Calculated properties

According to HSE06 hybrid DFT, Y on In's site in zinc-blende InP (space group F-43m) has a nearest-neighbor Y-P distance (charge state 0) of 2.64 Å and an off-centre displacement of the Y atom at charge 0 of 0.13 Å.